Computed values

tetragonal MgZnC (P4/mmm, #123), superlattice, 2/2 stacking | DFT-PBEsol (remark: doubtful) | average ε_∞: 11.82 | directionally averaged long-wavelength refractive index: 3.437
hexagonal CaMgSbH (P-6m2, #187) | DFT-PBEsol | average ε_∞: 11.43 | directionally averaged long-wavelength refractive index: 3.381